First-principles data

| Formula | Symmetry | Method | Result |
|---|---|---|---|
| sodium actinium uranium sulfide (Na3Ac3US8) | R-3m | r2SCAN+rVV10 | electron mass (in the ab plane) 2.0 m_e |
| thallium strontium plutonium oxide (Tl2SrPu3O12) | P-1 | r2SCAN+U | energy above hull 171 meV/atom; density 7.79 g/cm³ |